compound, symmetry, method, result
SrPd₂Ge₂, I4/mmm, r²SCAN, plasma frequency 5.5 eV; root-mean-square Fermi velocity 0.65 ×10⁶ m/s; ω_log 9.1 meV; coupling-weighted RMS phonon energy 12 meV; electron-phonon coupling constant λ times mean square phonon energy 120 meV²; energy below which phonons contribute 50% of the EPC constant λ 8.2 meV
Ca₄PtGa₃, Pmm2, PBEsol + spin-orbit coupling, "plasma energy ħω_p along a 4.3 eV; plasma frequency along the b axis 3.4 eV; ħω_p,c 1.9 eV"
Ta₄GaC₃, P6₃/mmc, r²SCAN, plasma frequency 4.0 eV; root-mean-square Fermi velocity 0.52 ×10⁶ m/s; spin-summed density of states at the Fermi energy 0.28 per eV per atom; λ_ep 0.48; transport electron-phonon coupling constant 0.50; phonon energy at which the cumulative transport electron-phonon coupling reaches half its total 18 meV
Ta₄N₅, I4/m, PBEsol + spin-orbit coupling, plasma frequency 5.4 eV; root-mean-square Fermi velocity 0.86 ×10⁶ m/s; ω_log 20 meV; coupling-weighted RMS phonon energy 34 meV; electron-phonon coupling constant λ times mean square phonon energy 790 meV²; energy below which phonons contribute 50% of the EPC constant λ 16 meV